free-standing HfO₂ slab (parent phase: tetragonal P42/nmc, orientation: (110), cation layers: 2), indexed on a 3.6 × 3.6 × 5.2 Å cell, bare, held to its symmetry by r2SCAN+rVV10 (remark: not checked against measurements) -> energy of the crystal that it was cut from relative to the bulk monoclinic (P21/c) phase 127.8 meV per cation
freestanding (101)-oriented Hf₀.₅Zr₀.₅O₂ thin film 8 cation layers thick, cut from the ferroelectric orthorhombic Pca2_1 phase, polar axis c, Hf and Zr in alternate planes, with 1 × (O replaced by 2 F) on each face per 37 Å² cell by r2SCAN+rVV10 (remark: not checked against measurements) -> energy of the crystal that it was cut from relative to the bulk monoclinic (P21/c) phase 38.7 meV per cation
freestanding (011)-oriented ZrO₂ thin film 8 cation layers thick, cut from the ferroelectric orthorhombic Pca2_1 phase, polar axis c, with 1 × (O replaced by 2 F) on each face per 38 Å² cell, faces named by its polarization as cut by r2SCAN on r2SCAN+rVV10 geometries (remark: not checked against measurements) -> energy of the crystal that it was cut from relative to the bulk monoclinic (P21/c) phase 50.0 meV per cation